{"formula": "Mn solute atom in the Σ9 (221)/[1-10] symmetric tilt GB of face-centred cubic Cu", "case": "Cu-site substitution, d = 2.2 Å from the GB plane, GB area per solute 0.77 nm²", "xc": "DFT (r2SCAN)", "remark": "this method missed its lab check", "segregation energy relative to a substitutional site in bulk Cu (negative = favorable segregation) [eV]": 0.01}